First-principles data

Q: What does r2SCAN give for Re on a lattice site (Re$_{\mathrm{Si}}$) in diamond cubic Si [Fd-3m] (in the q = -1 charge state) (remark: such values missed their lab check; one k-point can split like atoms by about 0.3 eV; the frozen core may make Si's shifts 10 to 20% too large)?
A: The initial-state Si 2p core-level binding-energy shift relative to the perfect crystal, averaged over 4 atoms 2.3 Å from the defect center is -0.82 eV, the defect-induced change in the 2p binding energy of one silicon atom 3.8 Å from the center of the defect (initial-state model, relative to the perfect crystal) is -0.34 eV and the initial-state Si 2p core-level binding-energy shift relative to the perfect crystal, averaged over 11 atoms 3.9 Å from the defect center is -0.33 eV.